Task: estimate the GGA-PBEsol result for cubic aluminium phosphide (uniaxial [110] strain of -4.5%, laterally clamped).
Answer: nearest-neighbor distance averaged over all atoms 2.323 Å, shortest Al–neighbor distance in the first coordination shell 2.323 Å and maximum first-shell Al–neighbour separation r_max 2.344 Å

Q: What does GFN1-xTB (tight binding) give for monoclinic SnSi₂Ge₃ in Cm, #8 (ordered Cm structure)?
A: The bulk modulus is 72 GPa.